TASK predicts that an N dangling bond (backed by two Si) near the interface of nitrided SiO2 on Si(110) (0.2 Å into the Si from interface 2) (remark: one site in one model; one charge is only metastable; the defect moves or rebonds away from this site; the same calculation in HSE06 failed its lab check) has a transition level above valence band of Si (0/-1) of 1.13 eV.
HSE06 hybrid DFT predicts that an O vacancy near the interface of HfO2/SiO2 on Si(110) (2.9 Å into the amorphous HfO2 from interface 2, the first interface of SiO2 with HfO2, at a site bonded to 4 Hf) (remark: one site in one model; one charge is only metastable; the glass itself may hold the carrier; the defect moves or rebonds away from this site; a nearby site is lower; a lower state of another sort isn't counted; a lower structure may be missing; this method missed its lab check) has a transition level above valence band of Si (+2/0) of 2.03 eV, a transition level below conduction band of Si (+2/0) of -0.91 eV, a transition level above valence band of amorphous SiO2 (+2/0) of 5.75 eV, a transition level below conduction band of amorphous SiO2 (+2/0) of 1.72 eV, a transition level above valence band of amorphous HfO2 (+2/0) of 4.80 eV and a transition level below conduction band of amorphous HfO2 (+2/0) of 0.76 eV.
r2SCAN meta-GGA gives V_Si near the Si3N4/Si(001) interface (site with 4 bonded Si neighbours, 9.3 Å into Si from interface 2) (remark: one site in one model; a nearby site is lower; a lower state of another sort isn't counted; the same calculation in HSE06 missed its lab check) a transition level above valence band of Si (+1/0) of 0.01 eV.
HSE06 hybrid DFT predicts that N vacancy close to the Si(001)/Si4O5N2 interface (d = 1.9 Å from interface 2 into a-Si4O5N2, local coordination 3 × Si) (remark: one site in one model; one charge is only metastable; the defect moves or rebonds away from this site; a lower state of another sort isn't counted; this method missed its lab check) has a transition level above valence band of Si (+1/0) of 1.81 eV, a transition level below conduction band of Si (+1/0) of -0.68 eV, a transition level above valence band of amorphous Si4O5N2 (+1/0) of 4.08 eV and a transition level below conduction band of amorphous Si4O5N2 (+1/0) of 1.92 eV.
HSE06 hybrid DFT predicts that an N vacancy near the interface of Si2N2O on Si(001) (0.7 Å into the amorphous Si2N2O from interface 2, at a site bonded to 3 Si) (remark: one site in one model; a metastable level; the defect moves or rebonds away from this site; this method missed its lab check) has a transition level above valence band of Si (0/-1) of 1.00 eV, a transition level below conduction band of Si (0/-1) of 0.12 eV, a transition level above valence band of amorphous Si2N2O (0/-1) of 2.76 eV and a transition level below conduction band of amorphous Si2N2O (0/-1) of 2.25 eV.
TASK predicts that O vacancy close to the Si(001)/HfO2 interface (1.0 Å into the amorphous HfO2 from interface 2, the lower (001) face of Si against HfO2, at a site bonded to 1 Hf + 1 Si) (remark: one site in one model; one charge is only metastable; the same calculation in HSE06 missed its lab check) has a transition level above valence band of Si (+1/0) of -0.23 eV.